Calculated properties

Q: What does r2SCAN give for a (100) slab of barium iron sulfide (Ba$_{6}$Fe$_{8}$S$_{15}$) (space group I4/m, no. 87) (S-terminated, with a half layer of Ba, 2 S and 2 Fe beneath)?
A: The moment within spheres of topmost atoms (Fe) is 3.31 μB.

Q: What does r2SCAN give for the (001) surface of LaCrSe3 (space group Pnma) (ending in Se over La)?
A: The moment within spheres of topmost atoms (Cr) is 2.99 μB.

Q: What does r2SCAN give for a (021) slab of FeCo$_{6}$Al$_{5}$ intermetallic (space group Cmmm, no. 65) (terminated by a half layer of Al, with Co, Al, Co, Al, Co and Fe beneath)?
A: The moment within spheres of topmost atoms (Fe) is 2.96 μB.

Q: What does r2SCAN+U give for a (01-12) slab of nickel manganese fluoride (NiMnF$_{6}$) (space group R-3, no. 148) (F-terminated, with 2 F beneath)?
A: The moment within spheres of topmost atoms (Mn) is 2.46 μB and the moment within spheres of topmost atoms (Ni) is 1.72 μB.

Task: estimate the r2SCAN result for the (103) surface of SrMn2As2 (space group I4/mmm) (ending in Mn over As).
Answer: moment within spheres of topmost atoms (Mn) 4.07 μB

Task: estimate the r2SCAN result for a (111) slab of Co$_{2}$RhPt intermetallic (space group P4/mmm, no. 123) (Co$_{2}$RhPt-terminated, with Co$_{2}$RhPt beneath).
Answer: moment within spheres of topmost atoms (Co) 2.22 μB, moment within spheres of topmost atoms (Rh) 0.96 μB and moment within spheres of topmost atoms (Pt) 0.37 μB

Task: estimate the r2SCAN result for the (010) surface of Gd2W4O15 (space group P-1) (ending in O over O and W).
Answer: moment within spheres of topmost atoms (Gd) 6.71 μB

Q: What does r2SCAN give for a (10-11) slab of EuAg$_{5}$ intermetallic (space group P6/mmm, no. 191) (terminated by a half layer of Ag, with Ag and EuAg$_{2}$ beneath)?
A: The moment within spheres of topmost atoms (Eu) is 6.92 μB.

Task: estimate the r2SCAN+U result for the (101) surface of Sn2MoO6 (space group P42/mnm) (ending in O over Sn, O, O and Mo).
Answer: moment within spheres of topmost atoms (Mo) 0.00 μB

Task: estimate the r2SCAN+rVV10 result for the (001) CrPSe$_{3}$S surface (space group C2/m, no. 12) (terminated by 2 Se, with Se beneath).
Answer: moment within spheres of topmost atoms (Cr) 2.79 μB

Q: What does r2SCAN+U give for a (010) slab of strontium vanadium oxide (SrVO$_{3}$) (space group P2$_{1}$/m, no. 11) (SrVO$_{3}$-terminated, with SrVO$_{3}$ beneath)?
A: The moment within spheres of topmost atoms (V) is 0.71 μB.

Q: What does r2SCAN+U give for the (010) columbite-type nickel(II) metavanadate surface (terminated by 2 O, with 4 O beneath)?
A: The moment within spheres of topmost atoms (Ni) is 1.63 μB.

Q: What does r2SCAN+rVV10 give for the (010) surface of C8H9CoNO6 (space group P-1) (ending in H over H, O and H)?
A: The moment within spheres of topmost atoms (Co) is 2.53 μB.

Task: estimate the r2SCAN result for a (210) slab of CrAl$_{2}$ intermetallic (space group Pnma, no. 62) (CrAl$_{2}$-terminated, with CrAl$_{2}$ beneath).
Answer: moment within spheres of topmost atoms (Cr) 3.41 μB

Task: estimate the r2SCAN+rVV10 result for a (10-2) slab of lanthanum ytterbium sulfide (LaYb$_{3}$S$_{6}$) (space group P2$_{1}$/m, no. 11) (La-terminated, with S beneath).
Answer: moment within spheres of topmost atoms (Yb) 0.61 μB

Q: What does r2SCAN+U give for a (10-10) slab of Na₂UF₆ (sodium uranium fluoride) (space group P-3) (terminated by half a layer of Na, with 2 F beneath)?
A: The moment within spheres of topmost atoms (U) is 1.63 μB.

Task: estimate the r2SCAN result for a (100) slab of magnesium manganese germanide (MgMnGe) (space group P4/nmm, no. 129) (MgMnGe-terminated, with MgMnGe beneath).
Answer: moment within spheres of topmost atoms (Mn) 3.85 μB

Task: estimate the r2SCAN result for the (001) surface of FeMo3S4 (space group P-1) (ending in Fe over S).
Answer: moment within spheres of topmost atoms (Fe) 3.15 μB

Task: estimate the r2SCAN+U result for the (001) MgMnGe$_{2}$O$_{6}$ surface (space group C2/c, no. 15) (terminated by 2 O, with O beneath).
Answer: moment within spheres of topmost atoms (Mn) 4.04 μB

Q: What does r2SCAN+U give for the (010) surface of BaMnP2O7 (space group P-1) (ending in 2 O over Mn)?
A: The moment within spheres of topmost atoms (Mn) is 4.23 μB.

Task: estimate the r2SCAN+U result for a (010) slab of magnesium nickel oxide (Mg$_{2}$NiO$_{3}$) (space group Immm, no. 71) (Mg$_{2}$NiO$_{3}$-terminated, with Mg$_{2}$NiO$_{3}$ beneath).
Answer: moment within spheres of topmost atoms (Ni) 1.67 μB

Task: estimate the r2SCAN+U result for the (10-1) MnGe$_{2}$F$_{6}$ surface (space group P2$_{1}$/c, no. 14) (F-terminated, with F and F beneath).
Answer: moment within spheres of topmost atoms (Mn) 4.18 μB

Q: What does r2SCAN give for a (111) slab of MnCo intermetallic (space group Pm-3m, no. 221) (terminated by a half layer of Co, with Mn beneath)?
A: The moment within spheres of topmost atoms (Co) is 1.78 μB and the moment within spheres of topmost atoms (Mn) is 3.63 μB.

Q: What does r2SCAN+U give for the (100) mullite-type Bi$_{2}$Fe$_{4}$O$_{9}$ surface (Bi-terminated, with FeO beneath)?
A: The moment within spheres of topmost atoms (Fe) is 3.63 μB.

Task: estimate the r2SCAN+U+rVV10 result for the (110) surface of Rb2WBr6 (space group C2/m) (ending in RbBr3 over W).
Answer: moment within spheres of topmost atoms (W) 1.39 μB

Task: estimate the r2SCAN result for a (010) slab of vanadium monoarsenide (VAs) (space group Cmcm, no. 63) (As-terminated, with 2 V beneath).
Answer: moment within spheres of topmost atoms (V) 1.69 μB

Q: What does r2SCAN give for a (10-10) slab of TmMn$_{2}$ intermetallic (space group P6$_{3}$/mmc, no. 194) (Tm$_{2}$Mn-terminated, with Mn beneath) (remark: 4f moments left out)?
A: The moment within spheres of topmost atoms (Mn) is 4.05 μB.

Task: estimate the r2SCAN result for a (0001) slab of gadolinium platinum phosphide (GdPtP) (space group P-6m2, no. 187) (terminated by a half layer of Gd, with PtP beneath).
Answer: moment within spheres of topmost atoms (Gd) 7.07 μB

Q: What does r2SCAN+rVV10 give for the (111) surface of ThBi (space group Pm-3m) (ending in half a plane of Bi over Th)?
A: The moment within spheres of topmost atoms (Th) is 0.24 μB.

Q: What does r2SCAN+U give for the (110) Sr$_{2}$NiTeO$_{6}$ surface (space group Fm-3m, no. 225) (terminated by 2 O, with Sr$_{2}$NiTeO$_{2}$ beneath)?
A: The moment within spheres of topmost atoms (Ni) is 1.60 μB.

Task: estimate the r2SCAN result for the (010) surface of FePd5 (space group Cmmm) (ending in 2 Pd over FePd).
Answer: moment within spheres of topmost atoms (Pd) 0.33 μB and moment within spheres of topmost atoms (Fe) 3.59 μB

Task: estimate the r2SCAN result for a (10-10) slab of cobalt palladium antimonide (CoPdSb$_{2}$) (space group P-3m1, no. 164) (Sb-terminated, with CoPd beneath).
Answer: moment within spheres of topmost atoms (Co) 0.71 μB